crystal & space group & method & remark & m$_e$* [m_0] \\
\hline
monoclinic Ge$_2$S$_3$Se & Pm & OFR2 & doubtful & 0.44 \\